{"compound": "amorphous 3:1:1 indium-gallium-zinc oxide", "system": "O atom (bonded to 4 In; 3.71 Å from the defect) at an O vacancy (charge +2; the missing O was bonded to 2 In and 1 Ga; nearest metals Ga at 2.1 Å, In at 2.2 Å, In at 2.3 Å, In at 3.2 Å and Zn at 3.3 Å)", "method": "r2SCAN", "remark": "such values missed their lab check; a learned potential made the glass; includes a lasting rearrangement of the glass", "quadrupole coupling C_Q of ¹⁷O [MHz]": 3.03, "field-gradient asymmetry η": 0.58}